Computed values

According to DFT (r2SCAN), orthorhombic Sr3Fe2O5 in Immm has a magnetic moment per atom of 0.00 μ_B/atom.
According to DFT-PBEsol, Na2VO3 in Cmc21 has a magnetic moment per atom of 0.17 μ_B/atom.
At the DFT-PBE level, LiFeO2 in I41/amd shows a magnetic moment per atom of 0.00 μ_B/atom.
According to DFT (r2SCAN), Lu2FeCoC2 in Pmmm has a magnetic moment per atom of 0.38 μ_B/atom.
At the HSEsol level, trigonal CrMnTe2 in P-3m1 shows a magnetic moment per atom of 2.13 μ_B/atom.
At the PBE+U level, orthorhombic Gd3Os2Ge3 in Cmcm shows a magnetic moment per atom of 0.00 μ_B/atom.
According to revPBE, orthorhombic MgCrPBr in Pmm2 (+1.5% shear strain between [010] and [001]) has a magnetic moment per atom of 1.00 μ_B/atom.
According to DFT-PBEsol, ilmenite TiFeO3 in R-3 has a magnetic moment per atom of 0.80 μ_B/atom.
At the DFT-PBE level, trigonal Co3Ni2Pd in P-3m1 shows a magnetic moment per atom of 1.13 μ_B/atom.
At the DFT-PBEsol level, tetragonal Ce2BiO2 in I4/mmm (-3% biaxial strain in the (100) plane) shows a magnetic moment per atom of 0.21 μ_B/atom.
According to WC, tetragonal Zr2CrB2 in P4/mbm (spins ferromagnetic) has a magnetic moment per atom of 0.17 μ_B/atom.
According to PBE+U, monoclinic MgCrVO5 in C2/c has a magnetic moment per atom of 0.38 μ_B/atom.